Calculated properties

Sb_Ta substitutional defect in amorphous Ta<sub>50</sub>C<sub>25</sub>N<sub>25</sub>, mean across local environments, one per site
functional: r2SCAN
remark: not checked against measurements; a learned potential made the glass
substitution energy (against bulk Sb and bulk Ta): 4.07 eV